Relaxed structures from a DFT study of these cases:
- an N vacancy with added H and F near the interface of Si3N4 on the polar faces of GaN
- an N vacancy near the interface of Si3N4 on the polar faces of GaN

They can include metastable forms and reference structures, such as a clean host or a free molecule. Learned potentials proposed many of the starting structures, and made any amorphous part.

A periodic cell (FGa75H22N145Si50, charge -1), relaxed in HSE06:
293
Lattice="11.4786 0 0 -0.4415 11.4701 0 -0.2932 -0.2245 23.9293" pbc="T T T"
H 7.292 10.274 0.018
N 10.17 1.231 0.443
N 0.033 6.629 0.534
N 9.186 4.405 0.68
N 7.007 1.958 0.811
N 3.846 2.712 0.84
N 0.768 3.568 0.833
N 6.142 4.976 0.765
N 2.182 8.851 0.831
N 10.553 9.632 0.787
N 4.312 11.086 0.776
N 1.7 0.427 0.854
N 3.07 5.77 0.876
N 8.318 7.352 0.929
N 5.28 8.072 0.9
N 7.436 10.393 1.008
Ga 8.751 2.496 1.257
Ga 9.248 10.967 1.323
Ga 6.545 0.26 1.444
Ga 0.417 1.677 1.356
Ga 5.703 3.166 1.41
Ga 10.955 4.872 1.414
Ga 4.765 6.255 1.423
Ga 1.792 7.023 1.358
Ga 10.147 7.837 1.353
Ga 0.858 10.177 1.393
Ga 3.389 0.898 1.456
Ga 2.591 4.08 1.469
Ga 7.855 5.557 1.463
Ga 3.933 9.332 1.493
Ga 7.015 8.607 1.566
N 0.377 1.727 3.332
N 8.821 2.49 3.271
N 10.986 4.817 3.333
N 1.716 7.075 3.343
N 10.129 7.832 3.31
N 9.244 10.922 3.297
N 6.56 0.178 3.397
N 3.501 0.933 3.404
N 5.679 3.247 3.37
N 2.592 3.986 3.408
N 7.899 5.534 3.38
N 4.841 6.301 3.388
N 3.937 9.349 3.409
N 0.841 10.108 3.361
N 7.028 8.597 3.465
Ga 1.708 0.437 3.988
Ga 10.117 1.218 3.997
Ga 7.037 1.978 3.962
Ga 3.927 2.719 4.031
Ga 0.825 3.492 3.998
Ga 9.233 4.252 3.991
Ga 6.129 5.014 4.031
Ga 3.048 5.792 3.984
Ga -0.026 6.585 4.012
Ga 8.376 7.318 4.023
Ga 2.15 8.845 4.022
Ga 10.557 9.631 3.981
Ga 7.482 10.41 4.017
Ga 5.256 8.068 4.064
Ga 4.372 11.141 4.06
N 7.043 1.96 5.93
N 0.843 3.479 5.948
N 9.248 4.247 5.939
N 3.06 5.78 5.943
N -0.026 6.554 5.948
N 10.565 9.62 5.932
N 1.725 0.433 5.954
N 10.126 1.188 5.954
N 3.942 2.718 5.976
N 6.156 5.01 5.969
N 8.38 7.317 5.956
N 5.266 8.071 5.993
N 2.171 8.849 5.964
N 7.49 10.386 5.963
N 4.381 11.134 5.998
Ga 6.599 0.181 6.612
Ga 3.484 0.939 6.625
Ga 0.411 1.698 6.627
Ga 8.801 2.456 6.594
Ga 5.714 3.219 6.601
Ga 2.613 3.997 6.596
Ga 11.02 4.764 6.59
Ga 7.925 5.533 6.588
Ga 4.821 6.277 6.608
Ga 1.748 7.059 6.595
Ga 10.144 7.846 6.599
Ga 7.045 8.595 6.595
Ga 3.935 9.345 6.621
Ga 0.848 10.124 6.62
Ga 9.252 10.874 6.632
N 8.809 2.44 8.54
N 5.719 3.211 8.55
N 2.624 3.982 8.545
N 11.046 4.755 8.528
N 7.939 5.543 8.526
N 4.836 6.26 8.549
N 1.766 7.055 8.527
N 10.17 7.857 8.525
N 7.049 8.585 8.529
N 6.595 0.162 8.566
N 3.494 0.937 8.575
N 0.423 1.679 8.592
N 3.948 9.326 8.554
N 0.874 10.113 8.573
N 9.26 10.844 8.584
Ga 9.266 4.246 9.113
Ga 10.129 1.154 9.227
Ga 7.041 1.944 9.204
Ga 3.945 2.721 9.216
Ga 0.877 3.467 9.225
Ga 6.178 4.995 9.167
Ga 3.057 5.765 9.196
Ga -0.007 6.57 9.164
Ga 8.417 7.351 9.168
Ga 5.291 8.051 9.167
Ga 2.185 8.824 9.218
Ga 7.481 10.35 9.225
Ga 4.368 11.112 9.187
Ga 1.752 0.402 9.278
Ga 10.615 9.601 9.302
N 9.28 4.254 11.025
N 6.211 4.972 11.124
N 3.066 5.748 11.129
N 0.015 6.578 11.062
N 8.464 7.386 11.075
N 5.304 8.015 11.096
N 4.326 11.068 11.122
N 10.102 1.122 11.17
N 7.038 1.933 11.168
N 3.953 2.731 11.168
N 0.879 3.453 11.202
N 2.212 8.793 11.168
N 7.436 10.339 11.178
N 1.777 0.391 11.255
N 10.681 9.641 11.261
Ga 11.041 4.817 11.608
Ga 7.994 5.603 11.604
Ga 6.527 0.126 11.743
Ga 8.84 2.481 11.712
Ga 4.847 6.226 11.713
Ga 3.982 9.25 11.736
Ga 0.388 1.647 11.843
Ga 5.722 3.205 11.776
Ga 1.743 7.008 11.809
Ga 7.087 8.519 11.816
Ga 3.538 0.94 11.851
Ga 2.629 4.007 11.901
Ga 9.185 10.798 11.902
Ga 0.972 10.058 11.97
Ga 10.178 7.87 12.056
F 9.066 9.303 13.17
H 0.284 1.514 13.394
N 8.421 5.809 13.426
H 3.783 1.133 13.454
N 8.996 2.935 13.546
N 10.943 5.129 13.548
N 6.087 0.041 13.572
N 4.865 6.066 13.624
N 6.78 8.05 13.632
N 1.53 7.056 13.743
N 2.883 4.187 13.796
N 3.973 8.713 13.757
N 5.534 3.151 13.864
N 8.957 0.134 14.047
H 0.155 4.514 13.977
Si 9.314 4.541 14.006
N 1.47 9.783 13.972
H 6.488 3.403 14.14
Si -0.167 6.855 14.095
H 4.23 9.634 14.14
Si 5.283 7.583 14.236
Si 4.467 4.604 14.36
H 0.427 2.625 14.498
Si 7.743 6.912 14.495
Si 2.34 8.346 14.494
H 9.251 11.047 14.512
Si 5.534 1.363 14.574
Si 6.926 11.28 14.673
Si 8.789 1.772 14.768
N 0.534 3.343 15.217
N 7.172 1.475 15.32
Si 2.139 3.885 15.287
H 6.97 5.978 15.335
Si 0.837 10.608 15.255
N 1.492 0.81 15.52
N 9.219 4.361 15.683
N 10.624 10.686 15.689
N 8.434 7.926 15.801
N 4.606 0.468 15.912
N 3.343 2.74 15.872
N -0.43 6.835 15.915
N 5.589 7.744 15.937
N 6.539 10.232 15.938
N 10.04 1.87 15.989
N 4.646 4.834 16.093
Si 10.587 3.477 16.19
N 2.748 8.076 16.204
Si -0.136 0.839 16.292
Si 2.985 1.178 16.298
H 9.058 5.156 16.283
N 1.909 5.261 16.387
Si 6.991 8.653 16.415
Si 9.767 7.618 16.825
N 1.232 10.056 16.903
Si 5.216 10.891 16.93
Si 4.494 3.354 17.003
Si 4.309 7.975 16.956
H 6.355 2.059 17.055
Si 0.446 5.805 17.093
Si 3.395 5.408 17.201
Si -0.416 10.229 17.298
N 11.028 4.265 17.608
Si 2.45 9.203 17.608
N 4.181 9.624 17.573
N 5.646 2.365 17.731
H 6.775 6.08 17.821
N 2.553 1.367 17.944
N 10.249 8.936 17.914
N -0.171 0.34 18.019
N 9.372 6.463 18.038
N 4.01 6.708 18.115
N 7.047 8.8 18.139
N 6.814 0.143 18.181
N 3.455 4.023 18.216
H 1.978 0.641 18.343
N 0.573 6.782 18.547
H 8.739 2.169 18.657
Si 7.908 6.022 18.761
Si 7.339 10.384 18.871
Si 2.64 2.744 18.95
Si 10.039 3.922 19.045
N 9.629 2.239 19.141
Si 5.883 1.297 19.155
N 8.329 4.459 19.32
Si 10.538 6.541 19.326
N 2.07 8.864 19.34
Si 10.339 0.709 19.426
N 8.948 10.695 19.498
Si 10.076 9.313 19.618
Si 6.475 8.143 19.7
Si 4.239 6.292 19.823
Si 1.563 7.281 19.917
N 4.961 -0.042 19.965
N 1.262 3.044 19.971
N 3.776 2.315 20.144
N 10.905 5.018 20.064
N 5.395 4.924 20.183
N 7.476 6.877 20.223
N 2.521 5.877 20.267
N 9.87 7.785 20.292
N 4.871 7.939 20.264
N 6.615 9.768 20.309
N 6.374 2.508 20.359
Si 7.086 4.077 20.425
N 2.117 0.329 20.517
Si 1.093 4.678 20.603
N -0.06 9.903 20.581
Si 1.688 10.074 20.583
Si 3.75 0.746 20.807
Si 4.873 3.381 20.76
Si 4.762 9.756 20.794
N 10.972 0.946 21.143
Si 1.112 1.615 21.057
H -0.419 10.716 21.092
Si 8.671 7.381 21.448
N 0.665 7.378 21.54
H 0.113 8.232 21.489
N 3.121 9.897 21.668
Si 7.244 10.1 21.904
N 8.356 0.284 22.162
N 7.355 4.317 22.166
N 0.749 4.839 22.314
N 8.181 8.748 22.307
N 4.512 3.639 22.424
N 9.526 6.039 22.357
N 5.516 10.152 22.395
H 7.56 0.819 22.525
N 4.06 0.942 22.482
Si 9.798 1.262 22.508
N 1.667 2.313 22.539
N 10.114 3.039 22.526
H 5.479 6.12 22.577
Si -0.188 6.245 22.634
Si 8.961 4.403 22.833
Si 5.783 4.722 22.945
Si 3.421 2.41 23.049
Si 0.372 3.362 23.041
Si 4.043 10.831 22.954
H 1.945 8.632 23.74
H 10.194 9.394 23.698
H 7.976 7.276 23.848
H 5.029 7.898 23.812

A periodic cell (FGa75H22N145Si50, charge -1), relaxed in HSE06:
293
Lattice="11.4786 0 0 -0.4415 11.4701 0 -0.2932 -0.2245 23.9293" pbc="T T T"
H 7.268 10.291 0.02
N 10.17 1.228 0.449
N 0.035 6.626 0.537
N 9.189 4.401 0.682
N 7.005 1.958 0.814
N 3.848 2.709 0.839
N 0.771 3.564 0.834
N 6.143 4.975 0.763
N 2.177 8.852 0.836
N 10.549 9.631 0.79
N 4.316 11.081 0.776
N 1.697 0.427 0.858
N 3.067 5.771 0.879
N 8.315 7.353 0.928
N 5.276 8.072 0.902
N 7.43 10.395 1.008
Ga 8.749 2.495 1.259
Ga 9.243 10.967 1.325
Ga 0.416 1.677 1.363
Ga 5.703 3.166 1.411
Ga 10.958 4.871 1.414
Ga 4.763 6.255 1.422
Ga 1.79 7.024 1.364
Ga 10.144 7.835 1.355
Ga 0.852 10.177 1.399
Ga 6.542 0.262 1.452
Ga 3.387 0.895 1.456
Ga 2.592 4.079 1.469
Ga 7.855 5.557 1.46
Ga 3.927 9.332 1.498
Ga 7.01 8.609 1.565
N 0.368 1.734 3.339
N 8.811 2.496 3.273
N 10.978 4.824 3.334
N 1.704 7.083 3.347
N 10.117 7.838 3.313
N 9.233 10.929 3.3
N 6.548 0.185 3.404
N 3.49 0.937 3.405
N 5.668 3.251 3.37
N 2.583 3.994 3.41
N 7.887 5.54 3.379
N 4.829 6.309 3.389
N 3.922 9.355 3.416
N 0.827 10.113 3.367
N 7.015 8.605 3.466
Ga 1.696 0.441 3.994
Ga 10.106 1.226 4
Ga 7.026 1.985 3.965
Ga 3.915 2.724 4.031
Ga 0.814 3.501 4.003
Ga 9.224 4.259 3.988
Ga 6.116 5.02 4.027
Ga 3.035 5.801 3.987
Ga -0.037 6.592 4.016
Ga 8.362 7.325 4.023
Ga 2.133 8.852 4.032
Ga 10.543 9.638 3.986
Ga 7.471 10.418 4.02
Ga 5.243 8.076 4.068
Ga 4.359 11.148 4.065
N 7.025 1.972 5.934
N 9.23 4.26 5.935
N 3.035 5.801 5.948
N 10.542 9.631 5.937
N 1.703 0.442 5.962
N 10.109 1.206 5.957
N 3.92 2.729 5.976
N 0.824 3.5 5.954
N 6.13 5.019 5.965
N -0.047 6.569 5.953
N 8.353 7.329 5.957
N 5.243 8.087 5.998
N 2.143 8.862 5.975
N 7.474 10.401 5.966
N 4.361 11.146 6.004
Ga 6.58 0.192 6.616
Ga 3.462 0.951 6.629
Ga 0.395 1.718 6.63
Ga 8.783 2.475 6.596
Ga 5.691 3.228 6.599
Ga 2.597 4.016 6.597
Ga 10.996 4.784 6.597
Ga 7.901 5.539 6.575
Ga 4.798 6.29 6.606
Ga 1.721 7.075 6.616
Ga 10.119 7.856 6.601
Ga 7.022 8.614 6.597
Ga 3.904 9.359 6.627
Ga 0.819 10.136 6.639
Ga 9.237 10.894 6.634
N 8.784 2.47 8.545
N 5.688 3.218 8.548
N 2.608 4.013 8.543
N 11.008 4.788 8.538
N 7.899 5.543 8.508
N 4.808 6.278 8.546
N 10.122 7.862 8.525
N 7.017 8.619 8.536
N 6.573 0.177 8.572
N 3.465 0.949 8.577
N 0.409 1.717 8.591
N 1.726 7.079 8.555
N 3.901 9.345 8.561
N 0.819 10.128 8.598
N 9.247 10.883 8.586
Ga 9.234 4.274 9.124
Ga 8.366 7.344 9.144
Ga 5.249 8.073 9.15
Ga 10.117 1.2 9.224
Ga 7.017 1.96 9.202
Ga 3.911 2.735 9.215
Ga 0.858 3.514 9.217
Ga 6.143 5.002 9.154
Ga 3.031 5.794 9.21
Ga -0.05 6.6 9.201
Ga 7.482 10.389 9.228
Ga 4.341 11.126 9.189
Ga 1.719 0.421 9.29
Ga 2.136 8.855 9.26
Ga 10.552 9.596 9.319
N 8.358 7.358 11.043
N 9.232 4.308 11.054
N 6.167 4.963 11.114
N -0.053 6.634 11.113
N 5.245 8.04 11.079
N 4.311 11.08 11.124
N 10.106 1.234 11.164
N 7.017 1.947 11.168
N 3.915 2.746 11.169
N 0.871 3.549 11.171
N 3.049 5.799 11.15
N 2.136 8.849 11.212
N 7.489 10.399 11.193
N 1.744 0.425 11.253
N 10.554 9.61 11.27
Ga 11.006 4.859 11.629
Ga 7.918 5.615 11.602
Ga 6.518 0.133 11.739
Ga 8.803 2.535 11.722
Ga 4.833 6.244 11.713
Ga 7.012 8.59 11.691
Ga 3.507 0.946 11.842
Ga 0.405 1.73 11.841
Ga 5.682 3.195 11.769
Ga 1.699 7.055 11.833
Ga 3.921 9.269 11.758
Ga 2.616 4.051 11.908
Ga 9.273 10.955 11.937
Ga 10.075 7.93 12.141
Ga 0.838 10.127 12.076
F -0.53 11.14 13.214
H 0.395 1.954 13.355
H 3.806 1.139 13.456
N 6.064 0.007 13.56
N 8.869 2.991 13.581
N 10.796 5.184 13.566
N 8.136 5.883 13.612
N 5.105 6.04 13.628
N 6.806 8.331 13.586
N 2.943 4.245 13.802
N 1.617 6.978 13.782
N 4.033 8.655 13.775
N 5.548 3.118 13.857
H 7.179 5.711 13.94
N 8.936 0.06 14.009
H -0.046 4.51 14.024
Si 8.4 7.809 13.961
N 1.548 9.717 14.023
H 6.523 3.31 14.102
Si 9.201 4.595 14.084
H 4.274 9.586 14.141
Si -0.081 6.878 14.159
Si 5.422 7.6 14.229
Si 4.534 4.603 14.362
H 0.436 2.705 14.47
Si 2.409 8.296 14.521
H 9.257 11.035 14.506
Si 5.5 1.32 14.562
Si 6.898 11.223 14.654
Si 8.76 1.742 14.752
N 0.535 3.425 15.198
Si 0.824 10.581 15.228
N 7.162 1.415 15.31
Si 2.164 3.91 15.281
N 1.467 0.795 15.505
N 8.539 8.014 15.744
N 9.196 4.376 15.75
N 10.629 10.625 15.757
N 4.6 0.436 15.916
N 10.056 1.859 15.93
N 3.34 2.716 15.854
N 5.707 7.634 15.935
N 6.541 10.187 15.935
N -0.362 6.811 15.964
N 4.696 4.797 16.093
Si 10.592 3.473 16.187
N 2.823 8.027 16.223
Si -0.148 0.798 16.285
Si 2.965 1.153 16.286
H 9.109 5.185 16.35
N 1.96 5.251 16.418
Si 7.053 8.615 16.404
Si 9.838 7.633 16.831
Si 4.395 7.925 16.946
N 1.304 10.06 16.909
Si 5.24 10.866 16.929
H 6.372 2.015 17.04
Si 4.508 3.308 16.987
Si 0.494 5.771 17.128
Si 3.454 5.382 17.215
Si -0.333 10.221 17.348
N 11.048 4.235 17.618
Si 2.51 9.17 17.598
N 4.252 9.571 17.569
N 5.666 2.326 17.717
H 6.801 6.056 17.821
N 2.564 1.356 17.939
N -0.143 0.344 18.032
N 9.388 6.474 18.027
N 10.336 8.915 17.953
N 4.093 6.672 18.12
N 7.111 8.764 18.132
N 6.847 0.116 18.176
N 3.496 3.99 18.214
H 2.004 0.626 18.351
N 0.607 6.749 18.575
H 8.719 2.157 18.731
Si 7.934 6.01 18.759
Si 2.661 2.726 18.948
Si 7.376 10.359 18.866
Si 5.912 1.273 19.147
Si 10.058 3.9 19.053
N 9.64 2.221 19.152
N 8.353 4.449 19.319
Si 10.557 6.528 19.328
N 2.107 8.844 19.34
Si 10.361 0.694 19.434
N 8.978 10.674 19.505
Si 10.11 9.295 19.639
Si 6.505 8.124 19.698
Si 4.277 6.274 19.834
Si 1.596 7.265 19.933
N 4.983 -0.06 19.958
N 1.284 3.032 19.971
N 3.796 2.297 20.144
N 10.919 5.001 20.069
N 5.424 4.904 20.19
N 7.5 6.857 20.225
N 6.399 2.491 20.349
N 2.558 5.862 20.272
N 9.894 7.766 20.305
N 4.903 7.925 20.27
N 6.641 9.75 20.301
Si 7.106 4.067 20.423
N 2.14 0.314 20.516
Si 1.112 4.664 20.605
N -0.028 9.886 20.598
Si 1.72 10.057 20.58
Si 3.774 0.73 20.805
Si 4.897 3.359 20.758
Si 4.788 9.74 20.793
Si 1.133 1.6 21.058
H -0.383 10.701 21.11
N 10.994 0.931 21.151
Si 8.691 7.362 21.454
H 0.148 8.222 21.502
N 0.694 7.363 21.553
N 3.148 9.884 21.668
Si 7.267 10.084 21.902
N 8.377 0.27 22.159
N 7.369 4.303 22.166
N 0.766 4.827 22.316
N 8.199 8.731 22.308
N 4.529 3.623 22.42
N 9.542 6.023 22.361
N 5.54 10.144 22.392
H 7.578 0.803 22.517
N 4.08 0.931 22.48
Si 9.813 1.251 22.512
N 1.682 2.301 22.54
N 10.126 3.027 22.528
H 5.493 6.111 22.571
Si -0.171 6.233 22.638
Si 8.973 4.391 22.836
Si 5.795 4.713 22.941
Si 3.434 2.399 23.047
Si 0.384 3.35 23.042
Si 4.063 10.821 22.954
H 1.94 8.632 23.746
H 10.189 9.392 23.701
H 7.973 7.283 23.848
H 5.022 7.901 23.814
